1. Mg2Pt(001) [Fddd]: r2SCAN γ_surf 1.14 J/m2
2. ZrO2: monoclinic ZrO2 with 1 C and 2 Y added, and 2 Zr removed, structure ff2bc1: our DFT code (PBEsol) energy relative to the starting structure 0.03 eV
3. delafossite YCuO2 [R-3m]: r2SCAN volumetric mass density 5.00 g/cm³, formation energy ΔEcp relative to the most competing phases 19 meV per atom, cohesive energy (E_coh) 6.02 eV atom⁻¹
4. Ga-doped Si (10^20.3 cm⁻³) grown at 850 °C: HSE (25% exact exchange in Si, 33% in Ge) acceptor transition level relative to the VBM 0.0513 eV
5. Ba2Sr(O2)3 [Immm]: r²SCAN+rVV10 magnetic moment per atom 0.00 μ_B/atom
6. CeRh(010) [Cmcm]: PBE γ_surf 0.84 J/m2
7. lithium aluminum oxide [R-3m]: G0W0 from r²SCAN smallest vertical quasi-particle gap at the G₀W₀ level with an r²SCAN reference 9.78 eV, difference between the direct and fundamental band gaps (G0W0 from r2SCAN) 0.00 eV
8. ScAl3SiC4 [P3m1]: r2SCAN volumetric mass density 3.30 g/cm³, formation energy ΔEcp relative to the most competing phases 62 meV per atom, cohesive energy (E_coh) 5.93 eV atom⁻¹
9. SrCoN [P42/mmc]: r²SCAN+rVV10 maximum magnetic moment on an individual atom 1.42 μB, μ_0M_s 0.00 T, absolute spin polarisation at the Fermi level 0.0 %, energy of the lowest non-ferromagnetic order relative to the ferromagnetic state -305 meV per magnetic atom
10. thortveitite-type thulium disilicate: r2SCAN volumetric mass density 6.09 g/cm³, formation energy ΔEcp relative to the most competing phases -26 meV per atom [observed: density 5.82 g/cm³ (type C (monoclinic), powder, 293 K, pycnometer)]
11. barium phosphide [R-3c]: r²SCAN+rVV10 formation energy per atom -1.19 eV atom⁻¹ [observed: Ba3P2 (phase not stated): formation enthalpy -118 kcal/mol, or -1.02 eV/atom (298 K)]
12. GaAs with 10^19.55 beryllium dopant atoms per cubic centimetre, synthesized at 900 °C with the anion share set to 0.7: VASP (PBEsol with hybrid band edges) log10 of the hole concentration in cm⁻³ 19.55, log₁₀ of the charge carried by compensating defects in e per cm³ 17.4, log₁₀ solid solubility (cm⁻³) 20.47, dopant chemical potential relative to saturation -0.389 eV